Simulation summary

crystal  symmetry  case  method  remark  three-axis-averaged transverse orbital Δρ/ρ(0) at Bℓ = 100 T nm (ℓ the mean free path) [%]  three-axis-averaged transverse orbital Δρ/ρ(0) at Bℓ = 1000 T nm (ℓ the mean free path) [%]  orbital contribution to the longitudinal magnetoresistance at Bλ = 100 T nm, averaged over x, y and z [%]  orbital contribution to the longitudinal magnetoresistance at Bλ = 1000 T nm, averaged over x, y and z [%]
Mo6SnSe8 Chevrel phase  -  r2SCAN structure  r²SCAN + Boltzmann transport with a constant mean free path  not checked against measurements  2.4  73  1.1  19
La2Te5  Cmcm  r2SCAN structure, axes a < c < b  PBEsol + Boltzmann transport with a constant mean free path  not checked against measurements; without dispersion, so weakly bound layers or chains may lie too far apart  3.4  200  3.8  19
CdRuLa4  F-43m, cubic  r2SCAN structure  r²SCAN + Boltzmann transport with a constant mean free path  not checked against measurements  6.6  140  3.3  36
In4IrBa  Pmma, orthorhombic  r2SCAN structure, axes b < c < a  LAK + Boltzmann transport with a constant mean free path  not checked against measurements  1.9  61  0.49  9.8
Pb3Ca  Pm-3m, cubic  r2SCAN structure  LAK + Boltzmann transport with a constant mean free path  not checked against measurements; the lattice has imaginary phonons at 295 K in one or more functionals  7.7  140  2.2  16
AlNb4C3  P63/mmc, hexagonal  r2SCAN structure  r²SCAN+SOC + Boltzmann transport with a constant mean free path  not checked against measurements  4.3  110  0.54  6.3
SrAuIn  Pnma  r2SCAN structure, axes b < a < c  PBEsol + Boltzmann transport with a constant mean free path  not checked against measurements  3.0  69  1.4  23
PdLi2Sb  F-43m, cubic  r2SCAN structure  r²SCAN+SOC + Boltzmann transport with a constant mean free path  not checked against measurements  0.41  18  0.38  15
FeB-type YNi  Pnma  r2SCAN structure, axes b < c < a  r²SCAN+SOC + Boltzmann transport with a constant mean free path  not checked against measurements  2.4  52  0.70  14
famatinite Cu3SbS4  I-42m, tetragonal  r2SCAN structure  LAK + Boltzmann transport with a constant mean free path  not checked against measurements; its Fermi surface is small, so slight doping could change this greatly; it has a gap, or nearly one, in some functional, so may be no metal  4.4  160  2.7  24
Zn7Mo  Fm-3m, cubic  r2SCAN structure  r²SCAN+SOC + Boltzmann transport with a constant mean free path  not checked against measurements  1.1  39  0.32  7.3
TiP2  Pnma, orthorhombic  r2SCAN structure, axes b < a < c  LAK + Boltzmann transport with a constant mean free path  not checked against measurements  2.4  60  0.94  13